First-principles data

r²SCAN gives Sr2W2N5 (C2/m) a theoretical density of 7.27 g/cm3, an energy relative to competing phases of 49 meV atom⁻¹, a cohesive energy of 5.75 eV atom⁻¹ and an electronic DOS g(EF) of 0.13 per eV per atom.

r²SCAN gives CaAcAl (P6_3/mmc) a theoretical density of 4.94 g/cm3, an energy relative to competing phases of -12 meV atom⁻¹, a cohesive energy of 3.32 eV atom⁻¹ and an electronic DOS g(EF) of 0.18 per eV per atom.

r²SCAN+rVV10 gives cubic cadmium telluride (spin-unpolarized) a theoretical density of 5.75 g/cm3 and a cohesive energy of 2.43 eV atom⁻¹. In the lab, CdTe (F-43m) shows a density of 5.854 g/cm³ (given as specific gravity). In the lab, CdTe (zincblende, F-43m) shows a cohesive energy of 2.08 eV per atom.

r²SCAN predicts that CaNi2P2 (I4/mmm) has a theoretical density of 5.17 g/cm3, an energy relative to competing phases of -43 meV atom⁻¹, a cohesive energy of 4.56 eV atom⁻¹ and an electronic DOS g(EF) of 0.41 per eV per atom.

r²SCAN predicts that NaGeAs (P63mc) has a theoretical density of 4.02 g/cm3, an energy relative to competing phases of 5 meV atom⁻¹ and a cohesive energy of 2.96 eV atom⁻¹.

r²SCAN gives Nb48GaSi15 (P1) a theoretical density of 7.53 g/cm3, an energy relative to competing phases of 17 meV atom⁻¹, a cohesive energy of 6.43 eV atom⁻¹ and an electronic DOS g(EF) of 0.60 per eV per atom.

r²SCAN gives Sc3SbO6 (R-3) a theoretical density of 4.54 g/cm3, an energy relative to competing phases of 227 meV atom⁻¹ and a cohesive energy of 6.18 eV atom⁻¹.

r²SCAN predicts that ordered Ta0.25Nb0.75 (Pm-3n) has a theoretical density of 10.31 g/cm3, a cohesive energy of 6.75 eV atom⁻¹ and an electronic DOS g(EF) of 0.993 per eV per atom.

r²SCAN predicts that Zn2Si2AsP3 (C2) has a theoretical density of 3.77 g/cm3, an energy relative to competing phases of 4 meV atom⁻¹ and a cohesive energy of 3.53 eV atom⁻¹.

r²SCAN+rVV10 gives Mg2Al2Te2S3 (P-3m1) a theoretical density of 3.50 g/cm3, an energy relative to competing phases of 36 meV atom⁻¹ and a cohesive energy of 3.97 eV atom⁻¹.

r²SCAN+rVV10 predicts that Ca2GeO4 (Imma) has a theoretical density of 3.91 g/cm3, an energy relative to competing phases of 82 meV atom⁻¹ and a cohesive energy of 5.61 eV atom⁻¹. When Ca2GeO4 (α) is measured, the density is 3.62 g/cm³.

r²SCAN gives Zr3CdN (Pm-3m) a theoretical density of 7.30 g/cm3, an energy relative to competing phases of 24 meV atom⁻¹, a cohesive energy of 5.48 eV atom⁻¹ and an electronic DOS g(EF) of 0.52 per eV per atom.

r²SCAN gives Co7Pt3 (C2/m) a theoretical density of 13.32 g/cm3, an energy relative to competing phases of 41 meV atom⁻¹, a cohesive energy of 5.09 eV atom⁻¹ and an electronic DOS g(EF) of 0.70 per eV per atom.

r²SCAN gives WSi15N32 (R-3) a theoretical density of 4.85 g/cm3, an energy relative to competing phases of 466 meV atom⁻¹ and a cohesive energy of 5.33 eV atom⁻¹.

r²SCAN predicts that KLiMgTe2 (P3m1) has a theoretical density of 3.42 g/cm3, an energy relative to competing phases of -17 meV atom⁻¹ and a cohesive energy of 2.95 eV atom⁻¹.

r²SCAN predicts that potassium thioantimonite (P2_13) has a theoretical density of 2.60 g/cm3, an energy relative to competing phases of -108 meV atom⁻¹ and a cohesive energy of 3.16 eV atom⁻¹.

r²SCAN predicts that Ca2TiO4 (P4_122) has a theoretical density of 3.37 g/cm3 and a cohesive energy of 6.21 eV atom⁻¹.

r²SCAN predicts that Rb3Sn4 (I-43m) has a theoretical density of 3.43 g/cm3, an energy relative to competing phases of 243 meV atom⁻¹, a cohesive energy of 2.27 eV atom⁻¹ and an electronic DOS g(EF) of 0.45 per eV per atom.

r²SCAN gives Pd4Au3Zn (P4/mmm) a theoretical density of 14.25 g/cm3, an energy relative to competing phases of 8 meV atom⁻¹, a cohesive energy of 3.74 eV atom⁻¹ and an electronic DOS g(EF) of 0.21 per eV per atom.

r²SCAN+rVV10 predicts that Ba3InN (C2/m) has a theoretical density of 5.10 g/cm3, an energy relative to competing phases of -11 meV atom⁻¹, a cohesive energy of 3.46 eV atom⁻¹ and an electronic DOS g(EF) of 0.41 per eV per atom.

r²SCAN gives Tm5Ni2Bi (I4/mcm) a theoretical density of 10.32 g/cm3, an energy relative to competing phases of 14 meV atom⁻¹ and an electronic DOS g(EF) of 0.87 per eV per atom.

r²SCAN predicts that In4GeSb2Te (I-42m) has a theoretical density of 5.51 g/cm3, an energy relative to competing phases of -2 meV atom⁻¹ and a cohesive energy of 2.84 eV atom⁻¹.

r²SCAN+rVV10 gives ZrSnTe (P4/nmm) a theoretical density of 7.68 g/cm3, an energy relative to competing phases of -48 meV atom⁻¹, a cohesive energy of 4.77 eV atom⁻¹ and an electronic DOS g(EF) of 0.22 per eV per atom. Experiment gives it a density of 7.826 g/cm³ (tetragonal, calculated from X-ray cell).

r²SCAN predicts that SrN2 (I4/mmm) has a theoretical density of 4.15 g/cm3, an energy relative to competing phases of -185 meV atom⁻¹, a cohesive energy of 4.45 eV atom⁻¹ and an electronic DOS g(EF) of 0.04 per eV per atom.